| compound | theory | result |
|---|---|---|
| P substituting for Si in plane 5 (site 1, 4 Si neighbors) at the a-Ti0.50Si0.50/Si interface, sample 14 | a tunnelling model on r2SCAN (VASP, relaxed) | log10 of the specific contact resistivity in Ω·cm² -9.57 |
| O adsorbed on monolayer Li on Th(111) under -4% strain | PET-MAD (a learned potential) | O adatom adsorption energy (1/4 ML) -6.03 eV; ΔE_ads(O, 1/4 → 1/2 ML) -6.17 eV; incremental adsorption energy of O from 1/2 to 1 ML coverage -6.18 eV; ν(O–surface) at 1/4 ML coverage 445 1/cm |
| Se substituting for Si in plane 2 (site 1, 4 Si neighbors) at the a-Ti0.50Si0.50/Si interface, sample 14 | r2SCAN (VASP, relaxed) | E_seg relative to the bulk -1.45 eV; ΦBn shift -0.0625 eV; added volume ΔV from the dopant -3.22 Å³ |
| O hopping in a-SiO2 (path Ge–CH2–Si⁴⁺, Ge replacing Si⁴⁺, CH2 replacing O, model B, across 48, θ(Si–O–Si) = 164°, strain +5.0%) | PET-MAD (a learned potential) | total-energy change for the migration step -0.451 eV; migration barrier height ΔEm 1.01 eV |